| crystal | symmetry | system | functional | result |
|---|---|---|---|---|
| PtTi$_{3}$O$_{8}$ | No. 113 | - | r²SCAN+U | density 5.56 g/cm³; energy above competing phases 88 meV/atom |
| B$_{7}$O$_{6}$N$_{3}$ | No. 8 | - | HSE | computed band gap 5.33 eV |
| NaAlSn$_{4}$Ge | No. 1 | temperature: 300, mass of: Na, mass: 39.0 | Boltzmann equation in r²SCAN+rVV10, with Na's mass set to 39 | share of the lattice thermal conductivity that is tunnelling between modes at 300 K by the Boltzmann equation in r2SCAN, with one element's mass changed 3.52 %; share of the heat-carrying phonons' scattering that is by four-phonon collisions at 300 K by the Boltzmann equation in r2SCAN, with one element's mass changed 12.8 %; free path beyond which half of the heat is carried at 300 K by the Boltzmann equation in r2SCAN, with one element's mass changed 63.9 nm; lattice thermal conductivity along a at 300 K by the Boltzmann equation in r2SCAN, with one element's mass changed 1.58 W/(m K); lattice thermal conductivity along b at 300 K by the Boltzmann equation in r2SCAN, with one element's mass changed 1.90 W/(m K); lattice thermal conductivity along c at 300 K by the Boltzmann equation in r2SCAN, with one element's mass changed 1.84 W/(m K) |
| Li$_{6}$GeSbS$_{2}$ | No. 139 | - | vdW-DF3-opt2 | density 2.95 g/cm³; energy above competing phases 115 meV/atom; states at Fermi level 0.16 per eV per atom |